{"compound": "Ag2MnSiSSe3", "space_group": "Cm, No. 8", "method": "PBEsol", "magnetic moment per atom [μB per atom]": 0.62}
{"compound": "Zr3Pt4As4", "space_group": "I-42m, No. 121", "method": "PBEsol", "lowest optical-branch frequency at the BZ center (negative for an imaginary mode) [cm-1]": 81.47}
{"compound": "HgCdSeTe", "space_group": "P3m1, No. 156", "system": "-1.2% uniaxial strain along [1-100]", "method": "SOGGA", "atomic volume [Å³ per atom]": 31.0}
{"compound": "BiSbSe3", "space_group": "Pm, No. 6", "method": "r2SCAN", "density [g/cm^3]": 6.107, "mean nearest-neighbour distance [Å]": 2.793}
{"compound": "CrMnRh4Al2", "space_group": "P4/mmm, No. 123", "method": "HSE06", "calculated VBM–CBM gap [eV]": 0.00}
{"compound": "Mg2GaVO6", "space_group": "R3, No. 146", "method": "r2SCAN", "formation energy [eV atom⁻¹]": -2.63}
{"compound": "Ir5Co", "space_group": "Amm2", "system": "spins 90° spiral", "method": "BLYP", "magnetic moment per atom [μB per atom]": 0.00}
{"compound": "In4NP2As", "space_group": "P3m1, No. 156", "method": "PET-MAD-S 1.6 (machine-learned potential)", "bulk modulus K [GPa]": 71}
{"compound": "Ba2CaRuO6", "space_group": "I4/m, No. 87", "method": "MACE-MPA-0 (machine-learned potential)", "remark": "not the ground state", "elastic stiffness constant C11 [GPa]": 174.5, "elastic stiffness constant C12 [GPa]": 83.20, "elastic stiffness constant C13 [GPa]": 65.21, "elastic stiffness constant C33 [GPa]": 182.6, "elastic stiffness constant C44 [GPa]": -58.71}
{"compound": "BeZnSe2", "space_group": "Cm, No. 8", "system": "+1.6% uniaxial strain along [010]", "method": "HSE06", "unit-cell edge length a [Å]": 12.64, "lattice constant b [Å]": 3.876, "lattice constant c [Å]": 6.645, "density [g/cm^3]": 4.811, "mean nearest-neighbour distance [Å]": 2.292, "shortest center-to-vertex distance in the Be coordination polyhedron [Å]": 2.218}
{"compound": "GdMgAsO", "space_group": "P4/nmm, No. 129", "method": "MACE-MPA-0 (machine-learned potential)", "G_VRH [GPa]": 28.31, "E_VRH [GPa]": 75.14, "elastic stiffness constant C11 [GPa]": 135.0, "elastic stiffness constant C12 [GPa]": 53.49, "elastic stiffness constant C13 [GPa]": 41.73, "elastic stiffness constant C33 [GPa]": 112.7}
{"compound": "LaNbS4", "space_group": "I41/a, No. 88", "method": "r2SCAN", "calculated minimum direct band gap [eV]": 1.589}
{"compound": "CFN", "space_group": "Imm2", "method": "r²SCAN+D3(BJ)", "lattice constant c [Å]": 5.348, "density [g/cm^3]": 1.564, "mean nearest-neighbour distance [Å]": 1.187}
{"compound": "Ti5V2", "space_group": "R-3m, No. 166", "method": "PET-OMat-S (machine-learned potential)", "lowest optical-branch frequency at the BZ center (negative for an imaginary mode) [cm-1]": 64.71}
{"compound": "ordered Hf0.5Zr0.5Ga", "space_group": "C2, No. 5", "method": "r2SCAN", "calculated VBM–CBM gap [eV]": 0.00}
{"compound": "NbS", "space_group": "P-6m2, No. 187", "system": "+1.5% uniaxial strain along [1-100], other dimensions held", "method": "HSE06", "calculated VBM–CBM gap [eV]": 0.00}
{"compound": "ScMnSi", "space_group": "Pnma, No. 62", "system": "on the lattice of ScMnGe", "method": "HSE06", "calculated VBM–CBM gap [eV]": 0.00}
{"compound": "Ti", "space_group": "Fm-3m", "method": "rev-vdW-DF2", "electronic density of states near the Fermi level (within about 0.2 eV) [states/eV per atom]": 1.694, "average v_F [10⁵ m/s]": 3.519, "G_VRH [GPa]": 34.16, "E_VRH [GPa]": 92.90, "ν (Hill average)": 0.360, "longitudinal wave speed c_L in a polycrystal [km/s]": 5.782, "measured": "Ti (P63/mmc): Poisson's ratio = 0.34 (>99% pure); Ti (hcp, P63/mmc): Young's modulus = 120 GPa; Ti (phase not stated): longitudinal speed of sound = 6070 m/s, or 6.07 km/s (polycrystal, 293 K, isotropic, unbounded solid); Ti (α (hcp), P63/mmc): shear modulus = 45.6 GPa (293 K)"}
{"compound": "Mn2Pd4InPb", "space_group": "R-3m, No. 166", "method": "HSE06", "electronic density of states near the Fermi level (within about 0.2 eV) [states/eV per atom]": 0.277, "spin polarization near E_F [%]": -7.87, "maximum site-projected spin moment [μ_B]": 4.506}
{"compound": "Rh4CuAl3", "space_group": "R-3m, No. 166", "system": "+0.5% uniaxial strain along [1-100]", "method": "r2SCAN", "atomic volume [Å³ per atom]": 13.1}
{"compound": "Cd2Hg2SSe3", "space_group": "R3m, No. 160", "method": "PBEsol", "formation energy [eV atom⁻¹]": -0.38}
{"compound": "TiSHCl", "space_group": "R3m, No. 160", "system": "+1.6% biaxial strain in the (0001) plane", "method": "B1WC", "calculated minimum direct band gap [eV]": 2.314}
{"compound": "Mg2Al2MnS6", "space_group": "C2/m", "method": "PBEsol", "atomic volume [Å³ per atom]": 17.6}
{"compound": "AlGa3TeSeS2", "space_group": "P1", "system": "P1 order with 0% unlike pairs", "method": "r²SCAN+D3(BJ)", "formation energy [eV atom⁻¹]": -0.67}